Calculated properties

crystal	symmetry	theory	remark	result	measured
SbOF	Pmn2_1, orthorhombic	GGA-PBE	-	net magnetization 0.00 μ_B/atom	-
CsGaHP3O10	P2/c, monoclinic	r2SCAN meta-GGA	-	calculated density 3.27 g cm⁻³; decomposition energy ΔE_d (compound minus competing phases) -7 meV atom⁻¹; cohesive energy per atom 5.05 eV per atom	CsGaHP3O10 (orthorhombic): density 3.302 g/cm³ (calculated from X-ray cell)
Cs2VI6	I4/mmm, tetragonal	r2SCAN+rVV10	-	net magnetization 0.11 μ_B/atom	-
SbAsS3	P2_1/c, monoclinic	r2SCAN+rVV10	the crystal is unstable	exothermicity of the O2 uptake reaction 3.99 eV per molecule	-
CuGaF6	R-3	GGA-PBE	-	calculated density 4.25 g cm⁻³; decomposition energy ΔE_d (compound minus competing phases) 20 meV atom⁻¹; cohesive energy per atom 3.57 eV per atom	-
Na2LiVO4	I-42m, tetragonal	r2SCAN meta-GGA	-	ΔH_f -2.36 eV per atom	-
PbVO3	I4_1md, tetragonal	r2SCAN+rVV10	-	maximum magnetic moment on an individual atom 0.41 Bohr magnetons; magnetisation μ_0M 0.09 T; magnitude of the spin polarisation P at the Fermi energy 82 %; energy of the lowest non-ferromagnetic order relative to the ferromagnetic state 8 meV per magnetic atom	-
Hf2Zr3Sn3	P63/mcm	r2SCAN meta-GGA	-	ΔH_f -0.57 eV per atom	-
LaTaO4	Cmcm	GGA-PBE	-	B_0 134 GPa	-
orthorhombic LuGaO3	-	r2SCAN meta-GGA	-	volume 10.7 Å3/atom	-
Zr6RuPd2	I4/mcm, tetragonal	r2SCAN meta-GGA	-	ΔH_f -0.43 eV per atom	-
RbFe(SeO3)(SeO4)	R-3m, rhombohedral	r2SCAN+U	-	net magnetization 0.00 μ_B/atom	-